First-principles data

compound	system	theory	remark	result
inward transport of H at the Al-terminated γ-TiAl(110) surface	indices of the four-atom cell, the most weakly bound atom of an adsorbed layer of 10.2 H atoms/nm² (7 per cell), with the others left on the surface, from its most stable site on the surface to that up to 2.15 Å deep, no tunneling	rev-vdW-DF2 + harmonic transition-state theory	not checked against measurements; rough, as the saddle is mainly a motion of other atoms	log10 of the rate constant in s⁻¹ (200 °C) 2.3; log10 of the rate constant in s⁻¹ (300 °C) 4.2; log10 of the rate constant in s⁻¹ (400 °C) 5.5
pristine Mo(110) slab	band of the antisymmetric deformation of CH3 bonded to Mo and Si (the higher in wavenumber of 2 such; 2 modes per cell) at the reacting site before the step F* + SiMe3* → SiMe3F (earlier: SiMe3F dissociates at its bond to F), 1.1 nm² cell	GGA-PBEsol	not checked against measurements	infrared intensity (per cell, field normal to the surface) 0.1 km/mol